Computed values

According to HSE06-D3(BJ)//r2SCAN+rVV10, a neutral Pb atom on Si's site in clean Si(001)-2×1 with its top two layers of Ge (cell cross-section 2.36 nm² parallel to the surface) (remark: r2SCAN+rVV10 missed its lab check) has a segregation energy to the 3rd atomic layer from the 9th, between the dimer rows (negative = energetically favored) of -0.33 eV, a ΔE_seg (L9 → L4, trough site between dimer rows), <0 favourable of -0.20 eV, a ΔE(9→4) under a dimer row, negative when favorable of 0.04 eV and a segregation energy to the 6th atomic layer from the 9th (negative = energetically favored) of -0.03 eV.